DFT results

The reaction 2 N(surface) + 3/2 O2(g) → 3 O(surface) + N2(g) on originally clean (10-10) surface of β-Si3N4 after replacement of 2 N with 3 O per site at a site density of 6.0 nm⁻² (in-plane supercell area: 1.32 nm2) was studied in rev-vdW-DF2//r2SCAN+rVV10 (remark: not checked against measurements; the slab may be too thin), where its coverage-averaged reaction energy, 0 → this coverage equals -10.65 eV.

the reaction W(Cp)* + H* → W* + CpH* on W(110) was studied in optB88-vdW//rev-vdW-DF2 (remark: the same calculation in rev-vdW-DF2 missed its lab check; the saddle is only one stage's, and another may be higher; DFT didn't follow the whole path), where its ΔE‡ from the separately adsorbed reactants equals 1.64 eV.

the aqueous equilibrium [Ni(C2H6O7P2)(H2O)4] ⇌ [Ni(C2H5O7P2)(H2O)4]⁻ + H⁺ (ligand, in any protonation state: 1-hydroxyethane-1,1-diphosphonate) was studied in PBE0-D3(BJ)/SMD//B3LYP-D4 with no outer waters and a literature proton hydration energy (remark: the same calculation in ωB97M-V/SMD missed its lab check; the method's mean absolute error on like measurements is 4.1 log units), where its negative base-10 logarithm of the acid dissociation constant at 25 °C equals 7.6.

Within HSE06 on r2SCAN geometries, a Ga atom (bonded to 4 O; 3.15 Å from the defect) at interstitial H (charge -1; as H on metal; nearest metals Ga at 1.5 Å, In at 1.9 Å, In at 3.1 Å, Ga at 3.2 Å and Ga at 3.2 Å) in amorphous In-Ga mixed oxide with a molar In-to-Ga ratio of 1:1 (remark: such values missed their lab check; a learned potential made the glass; usually not the lowest form at this charge; the sign means little, as η is near 1) is found to have a ⁷¹Ga C_Q of -16.6 MHz.

Within PBEsol on HSE06 geometries, the model's 6 O atoms bonded to one Hf and one Si in the amorphous SiO2 on the channel's lower face in a stack of HfO2/SiO2 on strained Si0.75Ge0.25(001) with the in-plane lattice constant of Si (remark: atoms' shifts narrowly missed their lab check; one small model of the interface; the alloy is an ordered stand-in; includes this model's interface dipole) is found to have an initial-state ⟨ΔBE⟩ of O 1s vs. the interior average of the amorphous SiO2 on top of the channel of -0.70 eV, a minimum initial-state O 1s BE shift vs. the mean BE inside a-SiO2 on the channel's top face of -0.81 eV and a max. initial-state O 1s BE shift vs. the mean line inside a-SiO2 on the channel's top face of -0.53 eV.

An In atom (neighbours O at 2.12, 2.12, 2.13, 2.16 and 2.30 Å; nearest metal Zn at 2.86 Å; 4.74 Å from the defect) at an O vacancy (charge +1; the missing O was bonded to 2 In and 2 Zn; nearest metals Zn at 1.8 Å, Zn at 2.3 Å, In at 2.4 Å, In at 2.6 Å and Zn at 2.8 Å) in amorphous In-Zn mixed oxide with a molar In-to-Zn ratio of 1:3 was studied in r²SCAN (remark: a learned potential made the glass; it may ionize in a larger cell; this form is never the stable one in HSE06), where its s contribution to the local spin moment in the PAW sphere equals 0.006 electrons, its p-projected spin density integrated over the atomic PAW sphere equals 0.001 electrons and its d contribution to the atomic spin moment inside the PAW sphere equals 0.000 electrons.

Within ωB97X-D3(BJ), the transition state of the gas-phase oxidative addition PtCl2(CO)2 + SiH2Cl2 → PtH(SiHCl2)Cl2(CO)2 (singlet path) is found to have an unsigned imaginary frequency νi of 167 cm^-1 and a sum of Hirshfeld charges on the atoms of the first reactant of 0.02 e.

Within r2SCAN+rVV10, the reaction Br(g) → Br(surface) on initially bare Cu(111), after adsorbing 13.7 Br per nm² (0.66 nm² cell) (remark: this method missed its lab check; a rebuilt layer, which a real surface needn't reach) is found to have a coverage-averaged reaction energy, 0 → this coverage of -2.54 eV.

Within HSE06, a substitutional B atom adjacent to a substitutional Ga atom (BSi–GaSi) in Si (lowest-energy configuration for each charge state) (remark: the spin is unsure; it may have changed its form) is found to have a (0/-1) transition level above the valence band maximum under -2% biaxial (001) in-plane strain, for the lowest-energy orientation of 0.063 eV.

Within harmonic transition-state theory on RPBE//rev-vdW-DF2, CHCHCHC* dissociation to CHCHCC* + H* on the IrAl(110) surface exposing both Al and Ir is found to have a log10(k1/s⁻¹), forward step, T = 200 °C of 0.5, a log10(k1/s⁻¹), forward step, T = 300 °C of 2.7, a log10(k1/s⁻¹), forward step, T = 400 °C of 4.3 and a log10 of the site-normalized backward rate constant in s⁻¹ at unit coverages, 300 °C of 2.0.

oxygen vacancy near the a-HfO2/a-InGaZnO4 interface (0.8 Å into the amorphous InGaZnO4 from interface 1, total charge +1, reaction: H in the O vacancy → the vacancy + H on a nearby anion) was studied in HSE06 + transition-state theory with a kT/h prefactor (remark: one path at one site in one model; may include a change elsewhere in the stack; not checked against measurements), where its lg(kf/s⁻¹), ZPE-corrected, at 125 °C equals 2.5, its lg(kf/s⁻¹), ZPE-corrected, at 400 °C equals 7.0, its zero-point-corrected log10 of the reverse reaction rate in s⁻¹ at 125 °C equals 1.5 and its zero-point-corrected log10 of the reverse reaction rate in s⁻¹ at 400 °C equals 6.4.

An N atom (bonded to H and 2 C, and to Al of the surface) of intact adsorbed pyrrole on bare RuAl(110) surface (surface coverage 1.00 nm⁻²) was studied in r2SCAN+rVV10, where its N-H bond distance equals 1.02 angstrom, its N-C bond distance equals 1.48 angstrom, its N(adsorbate)-Al(surface) bond distance equals 2.03 angstrom and its height relative to the topmost heavy atom of the surface before adsorption equals 2.0 angstrom.

gaseous SiCl2(NHtBu)⁺ (singlet, cation of: (tert-butylamido)dichlorosilicon) was studied in ωB97X-D3(BJ), where its Hirshfeld partial charge on silicon equals 0.61 e, its Hirshfeld (stockholder) charge of each Cl atom equals 0.07 e and its Hirshfeld charge on the tert-butylamido ligand equals 0.23 e.

A Cu dopant on a Si site (CuSi) in sinoite (Si2N2O) (charge -2, spin 1/2, about C1 symmetry, nucleus: N with 2 Si at 1.65 Å and 1 Cu at 1.96 Å, 1.96 Å from the atom with the most spin) was studied in DD-PBE0 on HSE06 geometries, where its ¹⁴N Fermi contact hyperfine constant equals 21.0 MHz, its axial part b of the ¹⁴N hyperfine interaction (A∥ = a_iso + 2b) equals 2.94 MHz, its ¹⁴N nuclear quadrupole coupling constant equals -1.58 MHz and its Voronoi spin population of the atom equals 0.051 electrons.

Within r2SCAN + spin-orbit coupling, Cd1 Ge1 Li2 (Fm-3m) (crystal structure from r2SCAN) (remark: the lattice has imaginary phonons at 295 K in one or more functionals) is found to have a ρ₀λ product (constant mean free path approximation) of 12.3 ×10⁻¹⁶ Ω m².

acid attack by aqueous H3O⁺ on the silicon nitride model cluster Si(NHSiH3)2(NH2)-NH2 with hydrolysis of its Si–N bond (3 additional explicit H₂O, etchant at 1 mol L⁻¹, associative reaction path) was studied in r2SCAN-D4/SMD//B3LYP-D4 (remark: this method missed its lab check; the vibrations don't confirm a saddle; ωB97M-V's Si-N barriers are far below those from measured etch rates), where its Gibbs free energy barrier at 25 °C (largest rise from the reactants or any preceding minimum) equals 25.4 kJ/mol and its log10 k (Eyring, per bond, k in s⁻¹, 25 °C, 1 M etchant) equals 8.4.